| Formula | Case | Theory | Remark | Result |
|---|---|---|---|---|
| gas-phase dissociative electron attachment e⁻ + WO2Et2 → WO2Et + C2H5⁻ | - | PBE0-D3(BJ)//ωB97X-D3(BJ) | not checked against measurements | 0 K thermochemical threshold energy 3.53 eV |
| the reaction NH3* + F* → NH2* + HF* on Al-terminated θ-CuAl2(001) | - | r²SCAN+rVV10//rev-vdW-DF2 | the same calculation in rev-vdW-DF2 missed its lab check | transition-state energy relative to the separately adsorbed reactants 1.52 eV |
| the gas-phase abstraction WO2Cl2 + SiH3 → WO2Cl + SiH3Cl | - | r²SCAN-D4//ωB97X-D3(BJ) | the same calculation in ωB97M-V missed its lab check on activation energies; the saddle lies below the separated products; strong spin-orbit coupling is left out | enthalpic barrier at 298 K from infinitely separated reactants along the doublet reaction path -8.5 kJ mol⁻¹ |
| aqueous ligand substitution [B(OH)3] + C2H5NO2 → [B(C2H4NO2)(OH)2] + H2O | ligand, in any protonation state: glycinate | r²SCAN-D4/SMD//B3LYP-D4 with no outer waters | not checked against measurements, and ωB97M-V/SMD's mean absolute error on binding constants is 8.1 log units | logarithm of the equilibrium constant (log_10 K) at 25 °C -2.4 |
| bare Si(001) slab with the (2×1) reconstruction | band of the twist of BH2 bonded to two Ge (one mode per cell) at the reacting site after the step BH3(g) → BH2* + H* (at the two atoms of one dimer (bare Ge and bare Ge)), computational cell 2.4 nm² in area | PBEsol | not checked against measurements; the product may have lower forms; rough, from few k-points | integrated IR absorption intensity per cell, summed over both in-plane polarisations 73 km/mol |
| the gas-phase dissociation CrBr2 → CrBr + Br | - | CCSD(T)//ωB97X-D3(BJ) | not checked against measurements | BDE at 0 K 3.28 eV |
| e + Cr(CO)6 → CO + Cr(CO)5+ + 2e (dissociative ionization, gas phase) | - | B2GP-PLYP-D3(BJ)//ωB97X-D3(BJ) | this method's mean absolute error is over its lab check's limit; the double hybrid and the other functionals disagree; a ground state's spin is unsure | 0 K thermochemical threshold energy 10.92 eV |
| layer of atomic O on the Al/Sc-terminated Al3Sc(111) surface | 4.6 oxygen atoms per square nanometer | r²SCAN+rVV10 on rescaled rev-vdW-DF2 geometries | the same calculation in rev-vdW-DF2 missed its lab check on pure metals | mean adsorption energy per O atom (O taken from gaseous H2O minus H2, negative if exothermic) -2.45 eV |
| complexation equilibrium [Ba(H2O)9]²⁺ + C2H6O7P2²⁻ ⇌ [Ba(C2H6O7P2)(H2O)6] + 3 H2O in water | ligand, in any protonation state: 1-hydroxyethane-1,1-diphosphonate | r²SCAN-D4/SMD//B3LYP-D4 with 12 explicit outer waters | the same calculation in ωB97M-V/SMD missed its lab check; the method's mean absolute error on like measurements is 1.9 log units | log10 K_assoc at T = 25 °C 0.0 |
| (101) surface of α-cristobalite SiO2 with 4.9 Q³ silanols/nm² | band of the O-H stretch of OH bonded to Si (the higher in wavenumber of 2 such; one mode per cell) at the reacting site before the step O-SiH2I* + H2O → O-SiH2(OH)* + HI (earlier: SiH2I2 binds at O-H and loses I as HI), computational cell 1.6 nm² in area | rev-vdW-DF2 | not checked against measurements | IR band intensity per simulation cell (electric field along the surface normal) 33 km/mol |
| Pca21-phase ZrO2 doped with 6.25% Gd and 3.12% Si (cation-site basis) and containing 1.56% compensating O vacancies (O-site basis) | fully relaxed, single Zr29Gd2SiO63 SQS | r²SCAN+rVV10 | - | effective coordination number (ECN) of Gd 6.7; mean interatomic distance from Gd to its bonded neighbors 2.297 Å; effective coordination number (ECN) of Zr 6.5; mean interatomic distance from Zr to its bonded neighbors 2.139 Å; effective coordination number (ECN) of Si 4.0; mean interatomic distance from Si to its bonded neighbors 1.679 Å |
| amorphous Ta2O5 with 4.7 OH/nm² | reaction [C5H7O2]* + Hf(NMe2)4 → NMe2* + [C5H7O2]Hf(NMe2)3* (Hf(NMe2)4 = tetrakis(dimethylamido)hafnium) at a full inhibitor layer of acetylacetone (enol) (bound by Hacac + OH* → C5H7O2* + H2O; 3.1 per nm²), 1.27 nm² of surface per supercell | optB88-vdW//r²SCAN+rVV10 | not checked against measurements; an unconfirmed saddle; one patch of a glass that a learned potential made; the slab has a lower form | apparent activation energy relative to the separated reactants 0.62 eV; activation energy from the adsorbed state 1.75 eV |